First-principles data

- MoO3 (#173): DFT (r2SCAN) in-plane electron effective mass m*_ab 1.3 m_e, electron effective mass along the c axis 1.2 m_e
- Sc8IrAu2 (#12): DFT (r2SCAN) density of electronic states at ε_F 0.36 per eV per atom
- C12H14N2NiO4 (#15): r2SCAN+rVV10 shifted to the HSE06 gap long-wavelength refractive index 1.69, high-frequency dielectric constant 2.84, refractive index n (λ = 589 nm) 1.72, optical birefringence (λ → ∞) 0.128, Δn at 589 nm 0.144, Abbe coefficient 27
- BaPt2S4 (P21/m): DFT (r2SCAN) calculated minimum direct band gap 1.58 eV, calculated band gap with SOC 1.42 eV
- Ni8Ir2Ga (#12): DFT (r2SCAN) Ni-3d N(E_F) per eV per Ni atom 1.05, Ir-5d N(E_F) per eV per Ir atom 1.02, Ga-4s N(E_F) per eV per Ga atom 0.050, Ga-4p N(E_F) per eV per Ga atom 0.17
- Ca3Zn2P4 (#12): hybrid DFT (HSE06) calculated band gap E_g 0.10 eV
- Ag4Ni2F9 (#15): hybrid DFT (HSE06) largest absolute integrated magnetization in any Ni atomic sphere 1.75 Bohr magnetons, largest absolute integrated magnetization in any Ag atomic sphere 0.20 Bohr magnetons
- LaNiPuO6 (#163): r2SCAN+U formation energy -2.50 eV per atom
- Sc4RhPd2Ag (#166): DFT (r2SCAN) ε_2^inter(0.5 eV) 80, ε_2^inter(0.75 eV) 33, ε_2^inter(1 eV) 26, ε_2^inter(1.25 eV) 13, ε_2^inter(1.5 eV) 8.2, ε_2^inter(2 eV) 7.3
- In3GaSb4 (#215): r2SCAN+rVV10 shortest Ga–Sb distance 2.68 Å, shortest In–Sb distance 2.81 Å
- Ni2Ru2Rh7 (#2): DFT (r2SCAN) density of electronic states at ε_F 1.15 per eV per atom
- Ag2AuZn2 (C2/m): DFT (r2SCAN) (remark: elastically unstable) theoretical density 11.3 g/cc